{"compound": "KAlTaN3", "space_group": "Cc", "method": "r2SCAN+rVV10", "shear modulus [GPa]": 59, "Young's modulus [GPa]": 155}